Computed values

TiN, +2% uniaxial strain along [111] / DFT (r2SCAN) / (ρλ)_ab: 5.912 10⁻¹⁶ Ω m² / product of resistivity and electron mean free path along the c direction: 6.335 10⁻¹⁶ Ω m² / elastic strain energy: 5.133 meV/atom / uniaxial stress σ (positive in tension): 8.948 GPa
MgO (Fm-3m), at 4.5 GPa / GW (G0W0 from PBE) / calculated E_g (direct): 7.490 eV [experiment: MgO (magnesia, Fm-3m) at ambient pressure: band gap 7.8 eV]
hexagonal Na3Sb (P63/mmc) / DFT-PBE / formation energy per atom: -0.43 eV/atom [experiment: formation enthalpy -219.5 kJ/mol (298 K)]
Ru2YP2 (I4/mmm) / DFT-PBEsol / average volume per atom: 15.3 A^3/atom
Ru3Ag (P4/mmm) / MACE-MPA-0 (machine-learned potential) / B_0: 178 GPa
ullmannite-type PdSbS / HSEsol / calculated energy band gap: 0.00 eV
MoTiN2 (Imm2), -0.8% biaxial strain in the (001) plane / DFT-PBEsol / B_0: 360 GPa
hcp Rb (P63/mmc) / DFT-PBE (remark: doubtful) / mean Fermi speed: 7.908 10⁵ m/s